HfNb2Si2 (P4/mbm), (100)-oriented surface, 3.4 Å slab | r2SCAN | surface energy: 2.8 J/m2
beta-O4SiSr2, Na_{Sr} (8-fold site), 1-in-8 replacement | r2SCAN | substitution energy: 5.0 eV